DFT results

HISS run on H interstitial near the m-HfO2(001)/a-SiO2 interface, amorphous SiO2 layer, 1.6 Å away from interface 1, bonded to 1 oxygen when the charge is +1 and to 1 silicon when it is -1 (remark: one site in one model; a metastable level in HSE06; includes a wider rearrangement of the stack; the H stays a proton, with its electrons on the stack's own atoms; the same calculation in HSE06 missed its lab check) finished: E_t − E_V (+1/0, m-HfO2) = 6.17 eV, E_t − E_V (0/-1, m-HfO2) = 3.81 eV
scalar-relativistic PBE0 run on calcium–iridium neutral-atom pair in isolation, head-on impact, CM-frame energies, lowest electronic state obtained (remark: not checked against measurements) finished: internuclear separation at closest approach for E = 300 eV = 0.846 Å, internuclear separation at closest approach for E = 1000 eV = 0.623 Å, internuclear separation at closest approach for E = 3000 eV = 0.442 Å
HSE06 on r2SCAN geometries run on amorphous GaZnO_x (Ga/Zn = 2/1), Zn atom (neighbours O at 1.89, 1.94 and 1.97 Å; H at 1.75 and 1.83 Å; nearest metal Ga at 2.73 Å; 1.75 Å from the defect) at an O vacancy holding two H (charge +1; as two H on metals; the missing O was bonded to 2 Ga and 1 Zn; nearest metals Zn at 1.8 Å, Ga at 1.9 Å, Ga at 2.2 Å, Ga at 3.0 Å and Ga at 3.3 Å) (remark: a learned potential made the glass; the structure isn't a minimum in HSE06; this form is never the stable one in HSE06) finished: s-projected atomic spin population (PAW sphere) = -0.010 electrons, p component of the local spin magnetization in the PAW sphere = -0.006 electrons, atomic d spin population ρ_d within the PAW radius = 0.058 electrons
scalar-relativistic Hartree-Fock run on zinc–hafnium neutral-atom pair in isolation, head-on impact, CM-frame energies, lowest electronic state obtained (remark: not checked against measurements) finished: internuclear separation at closest approach for E = 300 eV = 0.866 Å, internuclear separation at closest approach for E = 1000 eV = 0.652 Å, internuclear separation at closest approach for E = 3000 eV = 0.4763 Å
RPBE//r2SCAN+rVV10 run on otherwise bare Si(001)-2×1 with a single-atomic-layer Ge termination, reaction BH* → B* + H* (decomposition of an adsorbed fragment; the group's H moves to a surface Ge atom that is two bonds from its site) bridging the two atoms of one dimer (Ge and Ge), 2.36 nm² surface cell (remark: r2SCAN+rVV10 missed its lab check on barriers; other bonds change too) finished: activation energy of the reverse reaction = 1.51 eV
r2SCAN run on Th at the Σ3 (112)[1-10] symmetric tilt grain boundary in fcc Ir, substituting for Ir 3.7 Å from the boundary plane, one solute atom per 0.72 nm² (remark: this method missed its lab check) finished: E_seg vs. substitutional solute in bulk Ir (E_seg < 0: segregation favored) = -0.09 eV
HSE06 run on Sr-Au-In compound SrAu3In3 (Pmmn), relaxed using the r2SCAN functional, a the shortest axis and c the longest finished: average carrier speed at the Fermi level = 9.38 ×10⁵ m/s
r2SCAN-D4//ωB97X-D3(BJ) run on gas-phase dissociative ionization e⁻ + Hf(SiMe3)(OMe)3 → Hf(SiMe3)(OMe)2⁺ + OCH3 + 2 e⁻ (remark: not checked against measurements) finished: thermochemical threshold E_th(0 K) = 10.90 eV
r2SCAN+rVV10//rev-vdW-DF2 run on the reaction Ni(iPr-dad)2* → Ni(CH3CH(CH3)NCHCHNC(CH3)CH3)(iPr-dad)* + H* on Ni/Si-terminated NiSi(111), iPr-dad: 1,4-diisopropyl-1,4-diazabutadiene (remark: this method puts whole depositions too far uphill) finished: Δ_rE for separately adsorbed species = -2.82 eV
optB88-vdW//rev-vdW-DF2 run on AlH2(N(CH3)3)* → AlH(N(CH3)3)* + H* on Al/Ni-terminated NiAl(110) (remark: this method puts whole depositions too far uphill) finished: Δ_rE for separately adsorbed species = 0.01 eV
r2SCAN+rVV10 run on clean GaN(11-20), neutral O atom on N's site, 1.14 nm² cell (remark: this method missed its lab check; may include the trapping of the dopant's carrier) finished: segregation energy from the fifth atomic layer to the top atomic layer (negative if favourable) = -1.41 eV, energy change on moving the solute from the fifth to the third atomic layer (negative if favourable) = -0.35 eV, segregation energy from the fifth atomic layer to the fourth atomic layer (negative if favourable) = -0.17 eV
CCSD(T)//PBE0-D3(BJ) run on gas-phase reaction Rh(EtCp)(CO)2 → Rh(CO)2 + EtCp (remark: not checked against measurements) finished: molar reaction enthalpy at 298 K = 393.6 kJ/mol
HSE06 run on bixbyite indium oxide, Sc atom occupying an In lattice site (Sc_In), In site, CN = 6 (O), d_avg = 2.19 Å, M = 1 μB (q = +1), 0 μB (q = 0) (remark: the host also self-traps holes; such energies were too low in their lab check) finished: vertical photoionization energy for hole emission from charge state +1 = 1.31 eV
r2SCAN+rVV10 run on hydroxylated monoclinic HfO2(-111), with 2.3 terminal OH and 2.3 bridging OH per nm², O atom (in C9H24HfN3O3; bonded to H and O; donating an H bond to O) of the adsorbed product of the step O-Hf(NEtMe)3* + O3 → O-Hf(NEtMe)2(NMeCHMe-OOOH)* (earlier: Hf(NEtMe)4 binds at O-H and loses NEtMe as HNEtMe), coverage 0.76 per nm² (remark: the product may have lower forms) finished: bond distance R(O–H) = 1.00 Å, r(O-O) = 1.41 Å, r(H···O) as hydrogen-bond donor = 1.77 Å, height z (z = 0 at the top heavy atom of the adsorbate-free surface) = 1.4 Å
ωB97M(2) with measured sublimation enthalpies and rev-vdW-DF2's formation energy of the solid run on reaction 1/2 [Cu(Me-amd)]2(g) + 3 Al(CH3)3(g) → CuAl2(s) + Al(Me-amd)(CH3)2(g) + 7 CH3(g), Me-amd: N,N'-dimethylacetamidinate (remark: the same calculation in ωB97M-V missed its lab check) finished: enthalpy of reaction at 298 K = 10.14 eV
r2SCAN-D4/SMD//B3LYP-D4 with 12 explicit outer waters run on the aqueous equilibrium [Ge(HO2)(OH)5]²⁻ + H2O2 ⇌ [Ge(HO2)2(OH)4]²⁻ + H2O, ligand, in any protonation state: peroxide (remark: not checked against measurements, and ωB97M-V/SMD's mean absolute error on binding constants is 1.8 log units) finished: log_10 K (25 °C) = 2.5